| compound | symmetry | method | remark | result |
|---|---|---|---|---|
| Sr5Bi2Te2S6 | P-3m1 | r2SCAN + SOC | The undoped crystal's own electrons and holes change the coefficient by 10 μV/K or more up to 10¹⁸ per cm³ at 600 K and up to 10¹⁹ at 900 K, and the second set's often at heavier doping and lower temperature too. Those values, of which some even have their sign reversed, hang on the gap, and on giving electrons and holes the same relaxation time. r2SCAN usually makes a gap too narrow. HSE06 gives these bands a gap of 0.61 eV | undoped Seebeck coefficient (a, 300 K) -462 μV/K; undoped Seebeck coefficient (a, 600 K) -276 μV/K; undoped Seebeck coefficient (a, 900 K) -206 μV/K |
| W2SeS3 | No. 187 | r2SCAN + SOC | The undoped crystal's own electrons and holes change the coefficient by 10 μV/K or more up to 10¹⁸ per cm³ at 900 K, and the second set's often at heavier doping and lower temperature too. Those values hang on the gap, and on giving electrons and holes the same relaxation time. r2SCAN usually makes a gap too narrow. HSE06 gives these bands a gap of 1.14 eV | undoped Seebeck coefficient (a, 600 K) -208 μV/K; undoped Seebeck coefficient (a, 900 K) -172 μV/K |